Within optB88-vdW, intermetallic MgVRu$_2$ (#123) (remark: doubtful: it includes the strain energy of another functional's geometry) is found to have a ΔH$_f$ of -0.27 eV per atom. C15 EuIr$_2$ was studied in DFT (r2SCAN), where its ΔH$_f$ equals -0.63 eV per atom. intermetallic Ti$_2$Fe (#139) was studied in hybrid DFT (HSE06) (remark: doubtful: it includes the strain energy of another functional's geometry), where its ΔH$_f$ equals 0.08 eV per atom. Within DFT-PBEsol, intermetallic Ti$_2$Ni$_{12}$AlGa (#139) is found to have a ΔH$_f$ of -0.47 eV per atom. intermetallic ScCuIn (#194) was studied in DFT-PBEsol, where its ΔH$_f$ equals -0.36 eV per atom. Within hybrid DFT (HSE06), Ag2CdGeTe2S2 (C2) is found to have a ΔH$_f$ of -0.32 eV per atom. intermetallic NiCu$_5$Al$_6$ (#65) was studied in hybrid DFT (HSE06) (remark: doubtful: it includes the strain energy of another functional's geometry), where its ΔH$_f$ equals -0.27 eV per atom. Within DFT (r2SCAN), Ti2V2C3 (C2/m) is found to have a ΔH$_f$ of -0.87 eV per atom. intermetallic LaAu$_2$ZnGa (#119) was studied in r²SCAN+SOC, where its ΔH$_f$ equals -0.70 eV per atom. Within DFT (r2SCAN), K$_2$Na$_2$Zn$_3$CdBi$_2$Sb$_2$ (#8) is found to have a ΔH$_f$ of -0.39 eV per atom. Within vdW-DF, Zr2PbC (P63/mmc) (remark: doubtful: it includes the strain energy of another functional's geometry) is found to have a ΔH$_f$ of -0.70 eV per atom. MgLa2SnO6 (R-3) was studied in DFT-PBEsol, where its ΔH$_f$ equals -2.91 eV per atom. intermetallic Co$_3$Pd$_3$Ni (#160) was studied in PET-OMat-S (machine-learned potential), where its ΔH$_f$ equals 0.07 eV per atom. vanadium hafnium niobium carbide (VHf$_2$NbC$_4$) (#12) was studied in MACE-MPA-0 (machine-learned potential), where its ΔH$_f$ equals -0.73 eV per atom. lanthanum silver aluminum germanide (LaAgAl$_4$Ge$_2$) (#166) was studied in DFT-PBEsol, where its ΔH$_f$ equals -0.33 eV per atom. niobium manganese germanide (Nb$_2$Mn$_3$Ge) (#194) was studied in hybrid DFT (HSE06) (remark: doubtful), where its ΔH$_f$ equals 0.04 eV per atom.